Calculated properties

compound  space group  system  functional  result
La4AgZn2Al  C2/m  C2/m order  HSE06 hybrid DFT  density of states within about 0.4 eV of the Fermi energy 0.732 states/eV per atom
rhombohedral CsAuF$_{6}$  R$\bar{3}$, #148  -  RS-DDH  calculated minimum direct energy gap 7.310 eV